First-principles data

At the DFT-LDA level, a nanosheet of TiCl3 (titanium trichloride) (C2/c, #15) (2 layers) (remark: doubtful: the smearing may have much effect on the result) shows a net magnetic moment of 0.25 μB per atom.
According to SCAN, ZrAgPdSn (F-43m, #216) has a calculated band gap of 0.00 eV.